Relaxed structures from a DFT study of SiH2I2 adsorbed on Si-terminated TaSi2(10-12) precovered with 7.9 CH3 per nm²

They can include metastable forms and reference structures, such as a clean host or a free molecule. Learned potentials proposed many of the starting structures, and made any amorphous part.

A slab (C12H38I2Si61Ta27), relaxed in rev-vdW-DF2 with the first 45 atoms held:
140
Lattice="14.3049 0 0 -4.6427 10.6756 0 0 0 27.5" pbc="T T F"
Si 10.787 1.638 6
Si 6.519 2.264 6.038
Si -0.298 5.197 6
Si 9.74 5.822 6.038
Si 2.923 8.755 6
Si -1.344 9.381 6.038
Si 13.721 0.529 6.488
Si 2.636 4.087 6.488
Si 5.857 7.646 6.488
Ta 8.317 0.564 6.88
Si 4.068 1.101 6.86
Ta 11.538 4.123 6.88
Si 7.289 4.66 6.86
Ta 0.454 7.681 6.88
Si 10.509 8.218 6.86
Ta 0.257 3.004 7.31
Ta 3.478 6.563 7.31
Ta 6.698 10.121 7.31
Ta 1.67 0.107 7.74
Ta 4.891 3.665 7.74
Ta 8.112 7.224 7.74
Si 9.069 3.049 7.759
Si -2.015 6.607 7.759
Si 1.205 10.166 7.759
Si 12.182 1.921 8.132
Si 1.098 5.48 8.132
Si 4.319 9.038 8.132
Si 6.761 2.045 8.581
Si 2.493 2.671 8.62
Si 9.981 5.604 8.581
Si 5.714 6.229 8.62
Si -1.103 9.162 8.581
Si 8.935 9.788 8.62
Si 9.695 0.936 9.069
Si -1.389 4.494 9.069
Si 1.831 8.053 9.069
Si 0.042 1.508 9.442
Si 3.263 5.067 9.442
Si 6.483 8.625 9.442
Ta 4.291 0.971 9.461
Ta 7.512 4.53 9.461
Ta 10.733 8.088 9.461
Ta 10.536 3.411 9.891
Ta -0.548 6.97 9.891
Ta 2.672 10.528 9.891
Ta 11.951 0.514 10.297
Si 5.044 3.448 10.291
Ta 0.856 4.057 10.303
Si 8.269 7.017 10.307
Ta 4.089 7.615 10.329
Si -2.8 10.562 10.315
Si 8.173 2.319 10.659
Si 11.369 5.886 10.65
Si 0.319 9.429 10.672
Si 2.732 2.473 11.124
Si 4.911 10.212 11.136
Si 1.716 6.66 11.194
Si 12.803 3.054 11.287
Si 5.904 6.018 11.293
Si 9.141 9.613 11.275
Si 5.646 1.357 11.729
Si 8.847 4.947 11.783
Si -2.217 8.51 11.784
Ta 6.729 8.567 11.949
Ta 0.372 1.422 12.022
Ta 3.492 4.9 12.007
Si 10.328 1.938 12.13
Si -0.832 5.497 12.072
Si 2.482 8.99 12.193
Ta 6.542 3.759 12.311
Ta 9.776 7.345 12.345
Ta 3.296 0.274 12.418
Ta 7.925 0.845 12.748
Ta 11.099 4.47 12.732
Ta 0.039 7.995 12.77
Si 4.464 7.724 12.915
Si 11.976 0.356 12.96
Si 1.203 5.509 13.234
Si -3.677 9.87 13.206
Si 4.221 2.699 13.349
Si 7.455 6.385 13.278
Si 1.77 3.034 13.62
Si 8.817 3.14 13.609
Si -2.256 6.738 13.634
Si 0.948 10.303 13.567
Si 5.193 9.944 13.771
H 3.622 5.449 14.105
Si 13.422 1.652 14.32
H -1.309 4.127 14.254
C 4.228 6.387 14.269
H 11.442 3.114 14.419
H 9.524 7.761 14.422
H 5.202 6.058 14.633
C 9.815 8.847 14.614
H 7.633 0.857 14.837
C 12.498 3.274 14.757
C 0.98 6.588 14.836
H 0.476 7.614 14.816
H 8.856 9.314 14.879
C 6.707 0.198 15.02
C 4.979 2.975 15.127
H 6.082 2.96 15.13
H 3.7 6.87 15.105
C 7.388 6.195 15.207
H 1.925 6.8 15.347
C 9.171 3.431 15.487
H 4.658 3.956 15.504
H 0.339 6.02 15.523
H 10.46 8.777 15.5
H 2.459 9.976 15.514
C 1.753 3.269 15.551
H 6.857 5.311 15.585
H 8.421 6.144 15.582
C -2.22 6.78 15.57
H 6.921 7.095 15.634
H 6.149 0.796 15.75
H 9.72 4.352 15.733
C 5.44 9.675 15.665
H 4.626 2.21 15.834
H 9.765 2.572 15.836
H 12.432 3.513 15.831
H 0.763 3.577 15.919
H 2.478 4.037 15.858
H -1.634 5.929 15.942
H 6.428 9.238 15.877
C 13.799 0.928 16.048
H 2.022 2.323 16.047
H 8.223 3.438 16.048
H 11.065 6.671 15.969
H -1.776 7.699 15.98
H 0.431 0.36 16.082
H 4.673 9.005 16.088
H -1.538 10.129 16.102
H 5.367 10.64 16.192
H 12.989 0.27 16.401
H -0.422 1.758 16.766
Si -1.288 10.223 17.573
H 3.612 0.95 17.998
I 0.705 8.887 18.123
I -3.239 9.383 18.804

A slab (C12H38I2Si61Ta27), relaxed in rev-vdW-DF2 with the first 45 atoms held:
140
Lattice="14.3049 0 0 -4.6427 10.6756 0 0 0 27.5" pbc="T T F"
Si 10.787 1.638 6
Si 6.519 2.264 6.038
Si -0.298 5.197 6
Si 9.74 5.822 6.038
Si 2.923 8.755 6
Si -1.344 9.381 6.038
Si 13.721 0.529 6.488
Si 2.636 4.087 6.488
Si 5.857 7.646 6.488
Ta 8.317 0.564 6.88
Si 4.068 1.101 6.86
Ta 11.538 4.123 6.88
Si 7.289 4.66 6.86
Ta 0.454 7.681 6.88
Si 10.509 8.218 6.86
Ta 0.257 3.004 7.31
Ta 3.478 6.563 7.31
Ta 6.698 10.121 7.31
Ta 1.67 0.107 7.74
Ta 4.891 3.665 7.74
Ta 8.112 7.224 7.74
Si 9.069 3.049 7.759
Si -2.015 6.607 7.759
Si 1.205 10.166 7.759
Si 12.182 1.921 8.132
Si 1.098 5.48 8.132
Si 4.319 9.038 8.132
Si 6.761 2.045 8.581
Si 2.493 2.671 8.62
Si 9.981 5.604 8.581
Si 5.714 6.229 8.62
Si -1.103 9.162 8.581
Si 8.935 9.788 8.62
Si 9.695 0.936 9.069
Si -1.389 4.494 9.069
Si 1.831 8.053 9.069
Si 0.042 1.508 9.442
Si 3.263 5.067 9.442
Si 6.483 8.625 9.442
Ta 4.291 0.971 9.461
Ta 7.512 4.53 9.461
Ta 10.733 8.088 9.461
Ta 10.536 3.411 9.891
Ta -0.548 6.97 9.891
Ta 2.672 10.528 9.891
Si 5.064 3.464 10.306
Ta 0.874 4.09 10.272
Si 8.274 7.016 10.315
Ta 4.065 7.618 10.252
Si -2.825 10.557 10.322
Ta 11.97 0.536 10.394
Si 8.144 2.332 10.67
Si 11.406 5.872 10.714
Si 0.3 9.415 10.697
Si 12.806 3.131 11.098
Si 1.684 6.645 11.136
Si 2.707 2.467 11.21
Si 4.947 10.208 11.165
Si 5.917 6.025 11.251
Si 9.09 9.603 11.403
Si 5.671 1.395 11.729
Si 8.853 4.936 11.797
Ta 0.317 1.47 11.944
Ta 3.478 4.966 11.95
Si -2.224 8.481 11.925
Ta 6.666 8.456 11.978
Si 10.272 1.875 12.05
Si -0.713 5.509 12.216
Si 2.527 8.991 12.2
Ta 3.329 0.268 12.36
Ta 6.53 3.799 12.408
Ta 9.746 7.313 12.397
Ta 7.932 0.835 12.759
Si 1.15 4.001 12.832
Ta 11.208 4.324 12.792
Si 4.269 7.328 12.831
Ta 0.124 7.998 12.913
Si 12.322 1.237 13.159
Si 4.143 2.779 13.18
Si -3.661 10.021 13.316
Si 7.415 6.424 13.407
Si 8.851 3.122 13.546
Si 0.987 10.365 13.502
Si 1.986 6.309 13.727
Si 4.766 9.523 13.722
Si -2.261 6.68 13.754
Si -0.871 3.282 13.893
H 6.043 4.242 14.434
H 3.054 0.743 14.51
H 9.602 7.7 14.563
C 3.355 1.827 14.661
C 6.455 5.281 14.654
C 8.721 7.039 14.771
H 7.363 10.011 14.784
C 11.951 0.434 14.855
H 7.602 0.865 14.861
H 2.417 2.33 14.944
H 10.86 4.334 14.872
C 6.523 0.497 14.993
C 9.904 3.719 15.03
H 5.536 5.812 14.957
H 10.946 0.701 15.212
C 0.283 8.167 15.241
C -3.763 9.941 15.23
H 8.047 7.708 15.333
H 5.99 1.377 15.372
H 9.089 6.258 15.443
H 4.033 1.79 15.525
H 3.158 5.03 15.523
H 7.096 5.12 15.532
C 2.418 5.844 15.538
H 0.969 0.293 15.612
H 12.699 0.768 15.589
H 10.251 2.835 15.586
H 1.268 8.493 15.607
H -0.455 8.899 15.614
C 4.712 9.089 15.608
H -2.923 9.356 15.631
H 9.607 9.517 15.618
H 9.327 4.362 15.707
C -2.336 6.642 15.676
C -0.531 3.179 15.777
H 0.08 7.218 15.753
H 1.99 10.424 15.791
H 5.453 8.312 15.858
H 3.715 8.706 15.873
H 0.189 2.385 16.027
H -1.601 5.898 16.02
H 10.979 6.313 16.02
H -0.107 4.135 16.119
H 1.53 5.507 16.094
H 2.846 6.7 16.081
H -2.096 7.591 16.168
H 4.913 9.975 16.23
H 12.846 3.001 16.342
H 7.747 2.648 16.824
I 4.888 3.603 18.017
Si 7.293 3.148 18.149
I 8.565 5.187 18.664
H 7.537 2.159 19.23

A slab (C12H38I2Si61Ta27), relaxed in rev-vdW-DF2 with the first 45 atoms held:
140
Lattice="14.3049 0 0 -4.6427 10.6756 0 0 0 27.5" pbc="T T F"
Si 10.787 1.638 6
Si 6.519 2.264 6.038
Si -0.298 5.197 6
Si 9.74 5.822 6.038
Si 2.923 8.755 6
Si -1.344 9.381 6.038
Si 13.721 0.529 6.488
Si 2.636 4.087 6.488
Si 5.857 7.646 6.488
Ta 8.317 0.564 6.88
Si 4.068 1.101 6.86
Ta 11.538 4.123 6.88
Si 7.289 4.66 6.86
Ta 0.454 7.681 6.88
Si 10.509 8.218 6.86
Ta 0.257 3.004 7.31
Ta 3.478 6.563 7.31
Ta 6.698 10.121 7.31
Ta 1.67 0.107 7.74
Ta 4.891 3.665 7.74
Ta 8.112 7.224 7.74
Si 9.069 3.049 7.759
Si -2.015 6.607 7.759
Si 1.205 10.166 7.759
Si 12.182 1.921 8.132
Si 1.098 5.48 8.132
Si 4.319 9.038 8.132
Si 6.761 2.045 8.581
Si 2.493 2.671 8.62
Si 9.981 5.604 8.581
Si 5.714 6.229 8.62
Si -1.103 9.162 8.581
Si 8.935 9.788 8.62
Si 9.695 0.936 9.069
Si -1.389 4.494 9.069
Si 1.831 8.053 9.069
Si 0.042 1.508 9.442
Si 3.263 5.067 9.442
Si 6.483 8.625 9.442
Ta 4.291 0.971 9.461
Ta 7.512 4.53 9.461
Ta 10.733 8.088 9.461
Ta 10.536 3.411 9.891
Ta -0.548 6.97 9.891
Ta 2.672 10.528 9.891
Si 5.051 3.463 10.292
Ta 0.868 4.079 10.261
Si 8.288 6.991 10.336
Ta 4.089 7.624 10.299
Si -2.823 10.562 10.314
Ta 11.958 0.541 10.394
Si 8.159 2.328 10.614
Si 11.392 5.869 10.749
Si 0.274 9.425 10.69
Si 12.798 3.143 11.098
Si 5.894 5.989 11.207
Si 1.724 6.693 11.165
Si 4.959 10.216 11.212
Si 2.735 2.482 11.268
Si 9.042 9.565 11.418
Si 5.559 1.403 11.741
Ta 0.321 1.466 11.914
Si 8.952 4.862 11.859
Ta 3.509 5.012 11.94
Si -2.256 8.492 11.889
Si 10.243 1.928 12.043
Ta 6.627 8.422 11.994
Si 2.453 9.021 12.169
Ta 6.595 3.747 12.307
Si -0.644 5.469 12.251
Ta 3.243 0.252 12.468
Ta 9.704 7.272 12.515
Ta 7.847 0.88 12.649
Si 1.226 3.915 12.789
Ta 11.306 4.309 12.938
Ta 0.102 8.003 12.861
Si 12.322 1.327 13.09
Si 7.284 6.214 13.161
Si 4.23 2.895 13.314
Si -3.788 10.005 13.305
Si 4.415 6.922 13.547
Si 4.514 9.308 13.535
Si 0.941 10.378 13.455
Si 8.905 3.006 13.735
Si 1.807 6.165 13.721
Si -2.254 6.781 13.681
Si -0.744 3.209 13.929
H 6.372 3.953 14.338
C 6.842 4.983 14.549
C 11.635 0.5 14.649
H 6.994 10.077 14.572
H 7.531 0.959 14.708
C 3.048 0.331 14.759
H 10.599 0.833 14.751
C 6.489 0.544 14.885
H 2.278 1.062 15.041
H 7.745 4.79 15.124
C -4.412 10.231 15.081
H 5.932 1.416 15.229
C 4.049 3.058 15.216
C 11.382 4.203 15.233
H 6.1 5.385 15.234
H 8.878 9.849 15.164
H -1.912 10.04 15.162
H 0.235 0.629 15.28
H 3.947 0.582 15.331
H 4.246 4.107 15.449
C 4.477 9.679 15.441
H 3.03 2.818 15.539
C 1.712 5.502 15.523
C 4.564 6.799 15.484
I 9.175 7.115 15.499
H 12.186 0.779 15.555
H 2.168 4.515 15.61
H 10.521 4.794 15.568
H 9.105 0.073 15.664
C 8.764 2.873 15.666
H 11.274 3.197 15.662
H 12.256 4.649 15.72
H 2 10.528 15.721
H 0.759 2.518 15.82
H 4.722 2.452 15.835
C -0.267 2.909 15.758
H 0.649 5.426 15.78
H 4.426 5.768 15.826
I 0.168 8.275 15.825
H -3.806 9.745 15.848
H 7.73 2.619 15.936
H 5.529 7.174 15.853
H 3.573 9.233 15.875
H 5.354 9.243 15.934
H 9.419 2.064 16.022
Si -2.38 7.36 16.018
H 3.77 7.378 15.966
H -0.947 2.198 16.247
H 9.05 3.773 16.223
H -0.306 3.835 16.344
H 2.165 6.176 16.257
H -2.714 8.638 16.701
H -2.216 6.341 17.1

A slab (C12H38I2Si61Ta27), relaxed in rev-vdW-DF2 with the first 45 atoms held:
140
Lattice="14.3049 0 0 -4.6427 10.6756 0 0 0 27.5" pbc="T T F"
Si 10.787 1.638 6
Si 6.519 2.264 6.038
Si -0.298 5.197 6
Si 9.74 5.822 6.038
Si 2.923 8.755 6
Si -1.344 9.381 6.038
Si 13.721 0.529 6.488
Si 2.636 4.087 6.488
Si 5.857 7.646 6.488
Ta 8.317 0.564 6.88
Si 4.068 1.101 6.86
Ta 11.538 4.123 6.88
Si 7.289 4.66 6.86
Ta 0.454 7.681 6.88
Si 10.509 8.218 6.86
Ta 0.257 3.004 7.31
Ta 3.478 6.563 7.31
Ta 6.698 10.121 7.31
Ta 1.67 0.107 7.74
Ta 4.891 3.665 7.74
Ta 8.112 7.224 7.74
Si 9.069 3.049 7.759
Si -2.015 6.607 7.759
Si 1.205 10.166 7.759
Si 12.182 1.921 8.132
Si 1.098 5.48 8.132
Si 4.319 9.038 8.132
Si 6.761 2.045 8.581
Si 2.493 2.671 8.62
Si 9.981 5.604 8.581
Si 5.714 6.229 8.62
Si -1.103 9.162 8.581
Si 8.935 9.788 8.62
Si 9.695 0.936 9.069
Si -1.389 4.494 9.069
Si 1.831 8.053 9.069
Si 0.042 1.508 9.442
Si 3.263 5.067 9.442
Si 6.483 8.625 9.442
Ta 4.291 0.971 9.461
Ta 7.512 4.53 9.461
Ta 10.733 8.088 9.461
Ta 10.536 3.411 9.891
Ta -0.548 6.97 9.891
Ta 2.672 10.528 9.891
Si 5.058 3.465 10.3
Ta 0.877 4.095 10.277
Si 8.299 7.018 10.326
Ta 4.074 7.628 10.263
Si -2.837 10.542 10.305
Ta 11.971 0.526 10.4
Si 8.144 2.328 10.664
Si 11.405 5.878 10.721
Si 0.309 9.41 10.69
Si 12.814 3.13 11.101
Si 1.684 6.647 11.139
Si 2.709 2.486 11.246
Si 5.896 6.011 11.199
Si 4.931 10.226 11.172
Si 9.089 9.585 11.444
Si 5.663 1.395 11.722
Si 8.88 4.922 11.787
Ta 3.488 4.975 11.945
Ta 0.342 1.472 11.953
Si -2.262 8.458 11.976
Ta 6.639 8.487 11.971
Si 10.276 1.874 12.055
Si -0.712 5.52 12.213
Si 2.513 9.009 12.216
Ta 3.322 0.25 12.296
Ta 6.53 3.802 12.375
Ta 9.706 7.303 12.537
Ta 7.914 0.855 12.766
Si 1.15 4.012 12.842
Ta 11.21 4.324 12.791
Si 4.271 7.34 12.844
Ta 0.119 8.012 12.911
Si 12.335 1.155 13.136
Si 4.148 2.797 13.24
Si 7.279 6.31 13.162
Si -3.621 10.041 13.341
Si 8.858 3.13 13.54
Si 0.939 10.395 13.508
Si 1.991 6.328 13.726
Si 4.728 9.544 13.725
Si -2.237 6.641 13.787
Si -0.879 3.233 13.876
H 6.236 4.229 14.495
C 6.571 5.31 14.644
C 11.973 0.363 14.839
H 7.572 0.927 14.849
C 9.268 7.444 14.81
H 7.367 9.939 14.791
H 10.871 4.294 14.874
C 6.498 0.54 14.977
C 9.873 3.756 15.036
H 5.656 5.81 15.001
H 8.408 8.101 15.021
C 3.61 2.435 15.061
H 10.981 0.659 15.209
H 2.572 2.777 15.188
C 0.298 8.202 15.236
C -3.497 10.112 15.247
H 3.66 1.372 15.342
H 9.017 6.468 15.256
H 5.955 1.408 15.366
H 10.101 7.821 15.409
H 1.451 0.461 15.502
H 7.309 5.245 15.455
C 2.425 5.898 15.544
H 12.737 0.696 15.555
H 3.269 5.195 15.552
H 1.273 8.572 15.588
H -0.465 8.904 15.615
C 4.701 9.118 15.61
H -2.722 9.423 15.617
H 10.153 2.886 15.651
H 9.312 4.47 15.655
C -2.191 6.502 15.701
H 4.25 3.002 15.758
C -0.528 3.085 15.755
H 0.144 7.25 15.756
H 9.865 9.886 15.762
H 1.978 10.466 15.772
H 5.488 8.388 15.859
H 3.727 8.679 15.878
H 0.144 2.244 15.981
H -1.347 5.847 15.963
H -0.043 4.007 16.109
H 1.574 5.43 16.064
H 11.191 6.036 16.068
H 2.706 6.799 16.11
H -2.051 7.451 16.233
H 4.852 10.016 16.229
H 12.846 2.955 16.328
H 4.824 5.422 17.582
I 6.966 3.026 18.007
I 7.543 7.029 18.325
Si 5.934 5.196 18.544
H 5.453 5.136 19.948

A slab (C12H38I2Si61Ta27), relaxed in rev-vdW-DF2 with the first 45 atoms held:
140
Lattice="14.3049 0 0 -4.6427 10.6756 0 0 0 27.5" pbc="T T F"
Si 10.787 1.638 6
Si 6.519 2.264 6.038
Si -0.298 5.197 6
Si 9.74 5.822 6.038
Si 2.923 8.755 6
Si -1.344 9.381 6.038
Si 13.721 0.529 6.488
Si 2.636 4.087 6.488
Si 5.857 7.646 6.488
Ta 8.317 0.564 6.88
Si 4.068 1.101 6.86
Ta 11.538 4.123 6.88
Si 7.289 4.66 6.86
Ta 0.454 7.681 6.88
Si 10.509 8.218 6.86
Ta 0.257 3.004 7.31
Ta 3.478 6.563 7.31
Ta 6.698 10.121 7.31
Ta 1.67 0.107 7.74
Ta 4.891 3.665 7.74
Ta 8.112 7.224 7.74
Si 9.069 3.049 7.759
Si -2.015 6.607 7.759
Si 1.205 10.166 7.759
Si 12.182 1.921 8.132
Si 1.098 5.48 8.132
Si 4.319 9.038 8.132
Si 6.761 2.045 8.581
Si 2.493 2.671 8.62
Si 9.981 5.604 8.581
Si 5.714 6.229 8.62
Si -1.103 9.162 8.581
Si 8.935 9.788 8.62
Si 9.695 0.936 9.069
Si -1.389 4.494 9.069
Si 1.831 8.053 9.069
Si 0.042 1.508 9.442
Si 3.263 5.067 9.442
Si 6.483 8.625 9.442
Ta 4.291 0.971 9.461
Ta 7.512 4.53 9.461
Ta 10.733 8.088 9.461
Ta 10.536 3.411 9.891
Ta -0.548 6.97 9.891
Ta 2.672 10.528 9.891
Ta 11.952 0.529 10.261
Si 5.044 3.464 10.344
Ta 0.863 4.05 10.305
Si 8.266 6.985 10.297
Ta 4.093 7.615 10.316
Si -2.81 10.604 10.337
Si 8.17 2.35 10.672
Si 11.383 5.874 10.681
Si 0.31 9.431 10.659
Si 4.942 10.216 11.107
Si 2.742 2.447 11.217
Si 12.775 3.106 11.201
Si 1.712 6.676 11.212
Si 9.147 9.604 11.228
Si 5.929 5.996 11.317
Si -2.195 8.5 11.654
Si 5.615 1.399 11.753
Si 8.834 4.899 11.945
Ta 6.759 8.554 11.93
Ta 0.236 1.408 12.006
Ta 3.488 4.952 12.024
Si 2.487 8.999 12.119
Si 10.33 1.928 12.155
Si -0.721 5.425 12.205
Ta 9.781 7.364 12.288
Ta 3.269 0.213 12.533
Ta 6.542 3.747 12.489
Ta 7.961 0.839 12.702
Si 12.139 0.218 12.814
Si 1.243 3.95 12.832
Ta 0.053 8.055 12.819
Ta 11.167 4.455 12.889
Si 4.476 7.768 12.881
Si 7.48 6.458 13.306
Si -3.791 9.852 13.287
Si 4.075 2.799 13.467
Si -2.272 6.839 13.51
Si 1.039 10.396 13.484
Si 5.267 10.002 13.735
Si 12.325 2.309 13.803
Si 8.859 3.056 13.774
Si 1.201 6.063 13.837
H 2.93 1.335 13.881
H 0.552 1.653 14.119
H 3.897 5.46 14.118
C 0.772 2.757 14.234
C 4.116 6.557 14.303
H 7.811 0.697 14.741
H 0.14 8.312 14.697
Si -1.153 9.428 14.736
H -0.027 3.223 14.82
C 6.452 4.005 14.761
C 6.758 0.289 14.938
H 1.659 2.716 14.874
H 5.032 6.52 14.911
H 3.307 6.943 14.941
H 8.645 9.922 14.943
C 9.704 9.639 15.016
H 5.599 4.616 15.075
H 6.316 3.019 15.213
C 11.341 4.466 15.177
C 7.676 6.676 15.204
H 7.316 4.434 15.265
C 3.861 2.892 15.399
H 10.616 5.256 15.441
H 7.838 7.749 15.362
H 9.753 8.613 15.389
H 6.27 1.062 15.54
H -1.97 4.78 15.526
H 8.576 6.143 15.556
C 5.444 9.674 15.622
H 2.323 10.089 15.573
H 13.363 1.081 15.746
C 12.558 1.815 15.653
C 8.942 2.79 15.683
C 1.216 5.668 15.71
H 3.014 2.3 15.762
H 11.064 3.599 15.767
H 3.755 3.928 15.751
H 6.833 6.356 15.831
H -4.089 10.278 15.756
H 9.775 2.106 15.889
H 4.727 2.469 15.92
H 4.768 8.861 15.933
H 6.467 9.384 15.9
H 11.638 1.342 16.025
H 8.023 2.318 16.045
H 1.881 4.846 16.005
H 0.181 5.404 15.985
H 5.164 10.568 16.2
H 12.789 2.666 16.306
H 9.097 3.704 16.271
H 1.473 6.572 16.284
I -2.331 7.433 16.256
I -0.464 10.369 17.066

A slab (C12H38I2Si61Ta27), relaxed in rev-vdW-DF2 with the first 45 atoms held:
140
Lattice="14.3049 0 0 -4.6427 10.6756 0 0 0 27.5" pbc="T T F"
Si 10.787 1.638 6
Si 6.519 2.264 6.038
Si -0.298 5.197 6
Si 9.74 5.822 6.038
Si 2.923 8.755 6
Si -1.344 9.381 6.038
Si 13.721 0.529 6.488
Si 2.636 4.087 6.488
Si 5.857 7.646 6.488
Ta 8.317 0.564 6.88
Si 4.068 1.101 6.86
Ta 11.538 4.123 6.88
Si 7.289 4.66 6.86
Ta 0.454 7.681 6.88
Si 10.509 8.218 6.86
Ta 0.257 3.004 7.31
Ta 3.478 6.563 7.31
Ta 6.698 10.121 7.31
Ta 1.67 0.107 7.74
Ta 4.891 3.665 7.74
Ta 8.112 7.224 7.74
Si 9.069 3.049 7.759
Si -2.015 6.607 7.759
Si 1.205 10.166 7.759
Si 12.182 1.921 8.132
Si 1.098 5.48 8.132
Si 4.319 9.038 8.132
Si 6.761 2.045 8.581
Si 2.493 2.671 8.62
Si 9.981 5.604 8.581
Si 5.714 6.229 8.62
Si -1.103 9.162 8.581
Si 8.935 9.788 8.62
Si 9.695 0.936 9.069
Si -1.389 4.494 9.069
Si 1.831 8.053 9.069
Si 0.042 1.508 9.442
Si 3.263 5.067 9.442
Si 6.483 8.625 9.442
Ta 4.291 0.971 9.461
Ta 7.512 4.53 9.461
Ta 10.733 8.088 9.461
Ta 10.536 3.411 9.891
Ta -0.548 6.97 9.891
Ta 2.672 10.528 9.891
Si 5.044 3.466 10.278
Ta 0.876 4.091 10.324
Si 8.31 7.033 10.328
Ta 4.067 7.637 10.256
Si -2.827 10.546 10.306
Ta 11.973 0.522 10.362
Si 8.182 2.324 10.668
Si 11.406 5.885 10.693
Si 0.328 9.411 10.689
Si 5.907 6.027 11.135
Si 1.686 6.657 11.148
Si 4.912 10.21 11.131
Si 2.686 2.495 11.288
Si 12.774 3.076 11.274
Si 9.104 9.571 11.436
Si 5.671 1.409 11.729
Si 8.859 4.941 11.71
Ta 3.529 4.997 11.945
Si -2.231 8.468 11.911
Ta 0.33 1.403 11.967
Ta 6.653 8.518 11.99
Si 10.353 1.903 12.192
Si -0.755 5.544 12.174
Si 2.526 9.02 12.199
Ta 3.346 0.249 12.293
Ta 6.526 3.831 12.306
Ta 9.749 7.292 12.519
Ta 7.932 0.865 12.766
Ta 11.093 4.465 12.791
Si 4.337 7.437 12.825
Si 1.178 4.2 12.945
Ta 0.142 8.031 12.919
Si 11.998 0.192 13.133
Si 4.198 2.813 13.23
Si 7.132 6.246 13.188
Si -3.586 9.994 13.329
Si 8.764 3.196 13.521
Si 0.97 10.404 13.519
Si 4.936 9.711 13.699
Si 2.19 6.482 13.761
Si -2.209 6.722 13.793
H 11.866 2.725 14.191
Si 0.048 2.573 14.29
H -1.639 4.387 14.384
C 12.647 3.321 14.707
C 9.223 7.528 14.749
H 7.628 0.936 14.843
H 10.38 4.825 14.826
H 8.503 8.357 14.841
C 6.58 0.488 14.988
C 9.584 4.047 15.019
C 12.168 0.319 15.059
C 4 2.654 15.131
H 8.681 6.652 15.153
C 0.32 8.197 15.236
C -3.214 9.944 15.198
H 2.024 0.161 15.429
H 13.117 0.741 15.401
H 3.182 3.315 15.44
H 7.46 9.968 15.446
H 11.339 0.898 15.493
H 6.035 1.302 15.474
H 3.807 1.639 15.506
H 8.806 4.64 15.524
H 10.041 7.721 15.452
H -2.622 9.062 15.46
H 4.922 3.041 15.593
H 3.55 5.51 15.614
C 2.61 6.079 15.586
H 1.279 8.591 15.6
H -0.464 8.871 15.622
C 4.912 9.243 15.568
H 10.008 3.308 15.711
C -2.138 6.5 15.714
H 0.197 7.231 15.738
H 2.129 10.365 15.717
H 12.397 3.346 15.779
H 5.691 8.502 15.807
H 3.932 8.799 15.805
H -4.118 9.961 15.823
H -1.296 5.83 15.949
C 0.731 2.452 16.071
H 1.815 5.48 16.058
H 11.243 6.033 16.082
H 1.734 2.036 16.182
H 2.735 6.995 16.181
H 5.049 10.128 16.208
H -1.974 7.423 16.282
H 0.726 3.466 16.506
H 0.042 1.841 16.676
I 6.397 5.406 17.403
I 8.34 1.94 18.261
H 9.423 4.988 18.483
Si 8.121 4.335 18.782
H 7.748 4.467 20.213
